- trigonal Y2Cs2SeS3 in #156: r²SCAN+rVV10 shifted to the HSE06 gap refractive index at long wavelengths 2.20, electronic permittivity 4.82, refractive index at 589 nm 2.30, birefringence at long wavelengths 0.047, birefringence at 589 nm 0.061, Abbe number 15
- Bi4V2O11 in P-1: r²SCAN shifted to the HSE06 gap refractive index at long wavelengths 2.33, electronic permittivity 5.41, refractive index at 589 nm 2.43, birefringence at long wavelengths 0.076, birefringence at 589 nm 0.101, Abbe number 16; vs experiment: Bi2VO5.5 (alloy): refractive index = 2.4 (film, at 532 nm)
- orthorhombic Ta2PbCs2O7 in #44: r²SCAN shifted to the HSE06 gap refractive index at long wavelengths 2.07, electronic permittivity 4.27, refractive index at 589 nm 2.11, birefringence at long wavelengths 0.038, birefringence at 589 nm 0.038, Abbe number 31
- triclinic C7H7NO6Sr in #2: r²SCAN+rVV10 shifted to the HSE06 gap refractive index at long wavelengths 1.70, electronic permittivity 2.88, refractive index at 589 nm 1.73, birefringence at long wavelengths 0.273, birefringence at 589 nm 0.303, Abbe number 30
- rhombohedral Fe2LiCs5F12 in #166: r²SCAN+U shifted to the HSE06 gap refractive index at long wavelengths 1.50, electronic permittivity 2.25, refractive index at 589 nm 1.51, birefringence at long wavelengths 0.001, birefringence at 589 nm 0.001, Abbe number 63
- monoclinic Pu2LaNa3Te6 in #12: r²SCAN+rVV10 shifted to the HSE06 gap refractive index at long wavelengths 2.50, electronic permittivity 6.27, refractive index at 589 nm 2.86, birefringence at long wavelengths 0.209, birefringence at 589 nm 0.428, onset of direct absorption at 1 per μm 2.13 eV
- orthorhombic Ce2CN3Cl in #65: r²SCAN shifted to the HSE06 gap refractive index at long wavelengths 2.28, electronic permittivity 5.18, refractive index at 589 nm 2.84, birefringence at long wavelengths 0.041, birefringence at 589 nm 0.166, onset of direct absorption at 1 per μm 2.16 eV
- monoclinic HgNa3As in #11: r²SCAN+rVV10 shifted to the HSE06 gap refractive index at long wavelengths 3.69, electronic permittivity 13.6, refractive index at 589 nm 3.76, birefringence at long wavelengths 0.465, birefringence at 589 nm 0.187, onset of direct absorption at 1 per μm 0.59 eV
- triclinic MnCrP2O8 in #1: r²SCAN+U shifted to the HSE06 gap refractive index at long wavelengths 1.85, electronic permittivity 3.44, refractive index at 589 nm 1.92, birefringence at long wavelengths 0.071, birefringence at 589 nm 0.084, Abbe number 12
- orthorhombic tin difluoride: r²SCAN shifted to the HSE06 gap refractive index at long wavelengths 1.81, electronic permittivity 3.26, refractive index at 589 nm 1.86, birefringence at long wavelengths 0.036, birefringence at 589 nm 0.044, Abbe number 21
- tetragonal MoScO4Cl in #129: r²SCAN shifted to the HSE06 gap refractive index at long wavelengths 1.93, electronic permittivity 3.72, refractive index at 589 nm 1.98, birefringence at long wavelengths 0.013, birefringence at 589 nm 0.017, Abbe number 26
- calcium monoaluminate-II: r²SCAN shifted to the HSE06 gap refractive index at long wavelengths 1.64, electronic permittivity 2.70, refractive index at 589 nm 1.66, birefringence at long wavelengths 0.020, birefringence at 589 nm 0.021, Abbe number 61; vs experiment: refractive index = 1.643 (at 589 nm, single value), size of the birefringence = 0.02 (single crystal, at 589 nm)
- rhombohedral V3PaO6 in #146: r²SCAN+U shifted to the HSE06 gap refractive index at long wavelengths 2.59, electronic permittivity 6.70, refractive index at 589 nm 2.43, birefringence at long wavelengths 0.390, birefringence at 589 nm 0.658, onset of direct absorption at 1 per μm 1.58 eV
- monoclinic V4Mn5O12 in #15: r²SCAN+U shifted to the HSE06 gap refractive index at long wavelengths 2.23, electronic permittivity 4.97, refractive index at 589 nm 2.70, birefringence at long wavelengths 0.149, birefringence at 589 nm 0.396, onset of direct absorption at 1 per μm 1.96 eV
- KSb2Se4 in P-1: r²SCAN+rVV10 shifted to the HSE06 gap refractive index at long wavelengths 3.14, electronic permittivity 9.85, refractive index at 589 nm 4.09, birefringence at long wavelengths 0.504, birefringence at 589 nm 1.097, onset of direct absorption at 1 per μm 2.01 eV
- Rb3SmEr2S6 in C2/m: r²SCAN+rVV10 shifted to the HSE06 gap refractive index at long wavelengths 2.15, electronic permittivity 4.63, refractive index at 589 nm 2.25, birefringence at long wavelengths 0.088, birefringence at 589 nm 0.110, Abbe number 16